crystal & space group & system & theory & energy of formation [eV/atom] \\
\hline
Ba$_3$CoO$_5$ & I4/mcm & - & r2SCAN+U & -2.40 \\
BeLuPt$_2$Si & P4/nmm & - & r²SCAN & -0.99 \\
GeRuTb & Pnma & - & PBE & -0.69 \\
MgTi3Ni2B4 & Pmmm & - & PBE & -0.74 \\
erniggliite (As$_2$S$_6$SnTl$_2$) & - & - & rev-vdW-DF2 & -0.35 \\
Ba$_2$(OH)$_4$·3H$_2$O & Pm & - & r2SCAN+rVV10 & -1.53 \\
Ba$_2$FeInO$_5$ & Imma & - & r2SCAN+U & -2.42 \\
Mn2Rh2B & I4/mcm & no spin & r²SCAN & 0.46 \\